Simulation summary

Crystal, Space group, Functional, S-wave velocity of the polycrystalline material [km/s], Debye temperature (elastic) [K]
V₄Co₂Ni₂SiGe₃, "Fmm2, #42", SevenNet-l3i5 (machine-learned potential), 2.291, 320.7
ZnCdSn₂As₂P₂, "P1, #1", PET-OMat-S (machine-learned potential), 2.421, 269.8
CdZnNbVO₇, "P1, #1", GGA-PBE, 2.474, 338.7
Ta2Nb4HgSn, Pm, SevenNet-l3i5 (machine-learned potential), 1.833, 231.8
TaNb3As3P, P1, PET-MAD-S 1.6 (machine-learned potential), 3.243, 416.3
ZrTi₂NbB₈, "Cmmm, #65", PET-OMat-S (machine-learned potential), 6.424, 1002
Sr₂AlInSn₂, "P6₃mc, #186", PET-MAD-S 1.6 (machine-learned potential), 2.203, 233.2
La6Ag2SiGeS14, P3, PET-MAD-S 1.6+D3(BJ) (machine-learned potential), 2.521, 296.3
Cd₄S₂TeSe, "I4̄2m, #121", PET-OMat-S+D3(BJ) (machine-learned potential), 1.607, 177.3
Ga₄AlSb₅, "Imm2, #44", GGA-PBEsol, 2.412, 260.5
Zn4CdSSe2Te2, Cm, Stillinger-Weber (force field), 2.454, 278.0
AlIn₂GaN₄, "P4̄2m, #111", GFN1-xTB (tight binding), 2.639, 358.9
NaLi₂Sb, "P6₃mc, #186", MACE-MPA-0+D3(BJ) (machine-learned potential), 2.566, 304.6
AlIn2GaP4, Pm, r²SCAN, 3.216, 375.1
Ti₂SiGeN₄O₂, "P1, #1", MACE-MPA-0+D3(BJ) (machine-learned potential), 3.183, 429.3
Sc₂AlGaO₆, "Cm, #8", SevenNet-0 (machine-learned potential), 4.061, 592.4